First-principles data

According to r2SCAN ΔSCF, the hydrogen interstitial in cubic O3Y2 in #206 (charge +1, atom: Y with 6 O at 2.22 to 2.36 Å and 1 H at 2.32 Å, 2.3 Å from the defect) (remark: such values missed their lab check, which had only other elements) has an Y 3d binding energy shift with respect to the corresponding site in the pristine bulk of 0.31 eV, an Y 3d BE shift referenced to the mean over Y sites in the pristine host of 0.29 eV, an initial-state term of ΔE_B(Y 3d) (defective minus perfect crystal, same site) of 0.32 eV and a screening contribution to the Y 3d binding-energy shift with respect to the corresponding site in the pristine crystal of -0.01 eV.